Relaxed structures from a DFT study of interstitial N in AlN (P63mc)

They can include metastable forms, forms that only their symmetry keeps from distorting, and reference structures, such as a clean host or a free molecule. Many lattices were held, and may come from another functional. Learned potentials proposed many of the starting structures, and made any amorphous part.

A supercell with the defect (36 Al and 37 N atoms, charge +3), relaxed in r2SCAN:
73
Lattice="-7.7678 -2.6908 -4.9789 7.7678 2.6908 -4.9789 4.6607 -8.0725 4.9789" pbc="T T T"
N 1.564 -0.89 -8.06
N -1.539 -0.889 -7.988
Al 0.044 -1.82 -7.445
N 4.125 0.599 -6.061
N -1.528 -4.48 -5.59
N 1.532 -4.507 -5.583
N 4.665 -4.459 -5.582
N 0.031 -1.804 -5.573
N 3.089 -1.825 -5.575
N 4.979 1.057 -5.481
N -3.109 -1.796 -5.435
Al -3.102 -3.69 -5.059
Al 1.541 -6.277 -4.978
Al 4.667 -6.223 -4.983
Al 3.067 -3.653 -4.989
Al 0.012 -3.59 -4.969
Al 1.551 -0.905 -4.961
Al -1.46 -0.844 -5.043
Al 4.658 -1.34 -4.807
Al 6.546 1.985 -4.813
Al -3.114 -1.796 -3.278
N -4.664 -6.285 -3.084
N -1.551 -6.282 -3.098
N 1.551 -6.272 -3.093
N 4.653 -6.271 -3.093
N 7.727 -6.255 -3.148
N -3.105 -3.631 -3.145
N -0.005 -3.585 -3.075
N 3.105 -3.586 -3.099
N 6.211 -3.578 -3.097
N -1.535 -0.885 -3.131
N 1.548 -0.9 -3.078
N 7.776 -0.893 -3.09
N 4.659 -0.891 -3.038
Al -3.11 -7.17 -2.505
Al 6.196 -7.171 -2.513
Al 0.008 -7.128 -2.483
Al 3.096 -7.124 -2.474
Al -4.662 -4.503 -2.514
Al -1.546 -4.489 -2.511
Al 1.549 -4.48 -2.492
Al 4.657 -4.475 -2.498
Al 7.763 -4.478 -2.511
Al -0.01 -1.8 -2.503
Al 3.064 -1.819 -2.476
Al 6.264 -1.803 -2.481
Al 9.323 -1.804 -2.5
Al 4.669 0.901 -2.439
N -1.587 -9.876 -0.596
N 0.005 -7.159 -0.613
N 3.086 -7.151 -0.603
N 6.163 -7.177 -0.594
N -1.546 -4.492 -0.601
N 1.547 -4.487 -0.597
N 4.663 -4.476 -0.598
N 7.751 -4.481 -0.602
N 10.882 -4.462 -0.595
N 0.03 -1.79 -0.591
N 3.102 -1.821 -0.605
Al -0.088 -8.92 -0.082
Al -1.528 -6.307 -0.011
Al 1.543 -6.265 0.007
Al 4.59 -6.252 0
Al 0.016 -3.59 0.003
Al 3.094 -3.609 0.002
Al 6.19 -3.547 -0.012
Al 1.604 -0.902 0.004
Al 7.378 -6.068 0.17
N 1.548 -6.288 1.9
N 4.659 -6.276 1.89
N 7.769 -6.284 1.942
Al 3.098 -7.176 2.472
Al 6.17 -7.204 2.507

A supercell with the defect (36 Al and 37 N atoms, charge +3), relaxed in HSE06:
73
Lattice="-7.7678 -2.6908 -4.9789 7.7678 2.6908 -4.9789 4.6607 -8.0725 4.9789" pbc="T T T"
N 1.564 -0.89 -8.059
N -1.54 -0.89 -7.989
Al 0.046 -1.821 -7.444
N 4.129 0.598 -6.039
N -1.526 -4.478 -5.591
N 1.529 -4.51 -5.584
N 4.666 -4.454 -5.582
N 0.034 -1.804 -5.573
N 3.089 -1.829 -5.574
N 4.981 1.068 -5.505
N -3.109 -1.796 -5.434
Al -3.101 -3.696 -5.058
Al 1.54 -6.279 -4.978
Al 4.666 -6.218 -4.985
Al 3.061 -3.656 -4.994
Al 0.012 -3.589 -4.968
Al 1.555 -0.904 -4.962
Al -1.455 -0.842 -5.047
Al 4.657 -1.382 -4.788
Al 6.571 2.001 -4.804
Al -3.111 -1.795 -3.304
N 7.731 -6.259 -3.15
N -4.664 -6.285 -3.083
N -1.55 -6.282 -3.1
N 1.551 -6.272 -3.094
N 4.654 -6.272 -3.093
N -3.105 -3.626 -3.149
N -0.005 -3.585 -3.073
N 3.106 -3.585 -3.102
N 6.211 -3.578 -3.098
N -1.534 -0.884 -3.133
N 1.548 -0.9 -3.078
N 7.777 -0.893 -3.091
N 4.66 -0.894 -3.034
Al -3.11 -7.168 -2.506
Al 6.2 -7.17 -2.514
Al 0.009 -7.125 -2.48
Al 3.096 -7.123 -2.475
Al -4.658 -4.501 -2.514
Al -1.55 -4.486 -2.513
Al 1.549 -4.48 -2.492
Al 4.657 -4.475 -2.5
Al 7.763 -4.483 -2.514
Al -0.009 -1.799 -2.503
Al 3.062 -1.82 -2.473
Al 6.268 -1.803 -2.479
Al 9.323 -1.804 -2.501
Al 4.668 0.9 -2.439
N -1.591 -9.878 -0.595
N 0.007 -7.16 -0.614
N 3.082 -7.151 -0.605
N 6.16 -7.175 -0.592
N -1.546 -4.493 -0.6
N 1.547 -4.488 -0.597
N 4.664 -4.477 -0.598
N 7.748 -4.482 -0.601
N 10.883 -4.46 -0.594
N 0.032 -1.789 -0.59
N 3.103 -1.824 -0.606
Al -0.093 -8.919 -0.081
Al -1.523 -6.31 -0.012
Al 1.542 -6.266 0.008
Al 4.585 -6.255 -0.004
Al 0.016 -3.589 0.003
Al 3.094 -3.611 0.002
Al 6.188 -3.541 -0.014
Al 1.608 -0.904 0.004
Al 7.341 -6.048 0.191
N 1.548 -6.289 1.901
N 4.66 -6.275 1.888
N 7.767 -6.283 1.948
Al 3.099 -7.175 2.471
Al 6.167 -7.206 2.511

A supercell with the defect (36 Al and 37 N atoms, charge +3), relaxed in PBEsol:
73
Lattice="-7.7678 -2.6908 -4.9789 7.7678 2.6908 -4.9789 4.6607 -8.0725 4.9789" pbc="T T T"
N 1.565 -0.889 -8.058
N -1.539 -0.888 -7.981
Al 0.044 -1.818 -7.446
N 4.098 0.583 -6.095
N -1.525 -4.478 -5.589
N 1.533 -4.504 -5.585
N 4.666 -4.459 -5.583
N 0.033 -1.805 -5.572
N 3.09 -1.821 -5.577
N 4.94 1.025 -5.455
N -3.109 -1.795 -5.433
Al -3.102 -3.687 -5.063
Al 1.542 -6.275 -4.98
Al 4.663 -6.227 -4.984
Al 3.07 -3.65 -4.992
Al 0.014 -3.589 -4.968
Al 1.553 -0.904 -4.961
Al -1.459 -0.844 -5.044
Al 4.662 -1.328 -4.806
Al 6.526 1.973 -4.816
Al -3.114 -1.795 -3.263
N -4.662 -6.285 -3.083
N -1.549 -6.283 -3.099
N 1.553 -6.271 -3.094
N 4.653 -6.27 -3.093
N 7.724 -6.251 -3.147
N -3.103 -3.634 -3.144
N -0.003 -3.585 -3.074
N 3.108 -3.583 -3.101
N 6.211 -3.576 -3.097
N -1.533 -0.884 -3.129
N 1.548 -0.899 -3.077
N 7.778 -0.892 -3.092
N 4.66 -0.888 -3.029
Al -3.108 -7.17 -2.506
Al 6.195 -7.17 -2.515
Al 0.01 -7.128 -2.484
Al 3.098 -7.124 -2.475
Al -4.661 -4.502 -2.514
Al -1.543 -4.49 -2.512
Al 1.552 -4.479 -2.494
Al 4.658 -4.474 -2.501
Al 7.764 -4.474 -2.512
Al -0.011 -1.799 -2.503
Al 3.065 -1.817 -2.476
Al 6.266 -1.801 -2.481
Al 9.324 -1.802 -2.502
Al 4.672 0.904 -2.432
N -1.589 -9.878 -0.594
N 0.008 -7.157 -0.613
N 6.166 -7.179 -0.595
N 3.087 -7.149 -0.602
N -1.542 -4.491 -0.603
N 1.55 -4.487 -0.598
N 4.665 -4.475 -0.599
N 7.754 -4.478 -0.605
N 10.877 -4.466 -0.597
N 0.025 -1.793 -0.592
N 3.099 -1.821 -0.603
Al -0.087 -8.921 -0.085
Al -1.528 -6.305 -0.011
Al 1.545 -6.264 0.007
Al 4.594 -6.25 -0.001
Al 0.017 -3.59 0.001
Al 3.097 -3.609 0.002
Al 6.193 -3.547 -0.013
Al 1.598 -0.902 0.005
Al 7.39 -6.071 0.171
N 1.549 -6.286 1.901
N 4.661 -6.276 1.89
N 7.772 -6.285 1.95
Al 3.099 -7.177 2.471
Al 6.171 -7.203 2.507

A supercell with the defect (36 Al and 37 N atoms, charge +3), relaxed in RPBE:
73
Lattice="-7.7678 -2.6908 -4.9789 7.7678 2.6908 -4.9789 4.6607 -8.0725 4.9789" pbc="T T T"
N 1.565 -0.889 -8.059
N -1.538 -0.888 -7.979
Al 0.045 -1.818 -7.445
N 4.101 0.585 -6.087
N -1.524 -4.478 -5.589
N 1.533 -4.505 -5.585
N 4.666 -4.458 -5.584
N 0.033 -1.805 -5.571
N 3.088 -1.822 -5.577
N -3.109 -1.795 -5.438
N 4.94 1.028 -5.443
Al -3.101 -3.687 -5.063
Al 1.542 -6.276 -4.98
Al 4.664 -6.226 -4.985
Al 3.07 -3.652 -4.992
Al 0.014 -3.589 -4.968
Al 1.552 -0.905 -4.961
Al -1.46 -0.844 -5.043
Al 4.662 -1.334 -4.805
Al 6.534 1.978 -4.812
Al -3.115 -1.795 -3.261
N -4.662 -6.286 -3.084
N -1.549 -6.283 -3.099
N 1.553 -6.271 -3.094
N 4.653 -6.27 -3.093
N 7.724 -6.25 -3.146
N -3.102 -3.635 -3.143
N -0.003 -3.585 -3.074
N 3.108 -3.583 -3.101
N 6.21 -3.575 -3.097
N -1.534 -0.884 -3.126
N 1.548 -0.899 -3.077
N 7.778 -0.891 -3.092
N 4.66 -0.886 -3.031
Al -3.108 -7.17 -2.507
Al 6.194 -7.17 -2.516
Al 0.011 -7.128 -2.485
Al 3.098 -7.124 -2.475
Al -4.661 -4.503 -2.515
Al -1.543 -4.491 -2.513
Al 1.552 -4.48 -2.494
Al 4.658 -4.473 -2.502
Al 7.763 -4.474 -2.513
Al -0.011 -1.799 -2.503
Al 3.065 -1.817 -2.477
Al 6.266 -1.8 -2.482
Al 9.324 -1.802 -2.502
Al 4.672 0.904 -2.434
N -1.589 -9.878 -0.594
N 0.008 -7.157 -0.613
N 6.164 -7.18 -0.596
N 3.087 -7.15 -0.601
N -1.541 -4.49 -0.604
N 1.55 -4.487 -0.599
N 4.665 -4.475 -0.6
N 7.755 -4.479 -0.606
N 10.876 -4.466 -0.598
N 0.025 -1.793 -0.593
N 3.099 -1.821 -0.604
Al -0.086 -8.921 -0.086
Al -1.528 -6.305 -0.013
Al 1.545 -6.264 0.008
Al 4.592 -6.25 -0.001
Al 0.017 -3.59 0.001
Al 3.097 -3.609 0.001
Al 6.193 -3.547 -0.014
Al 1.599 -0.902 0.004
Al 7.384 -6.068 0.172
N 1.549 -6.287 1.901
N 4.661 -6.276 1.891
N 7.773 -6.286 1.949
Al 3.099 -7.177 2.47
Al 6.172 -7.203 2.507
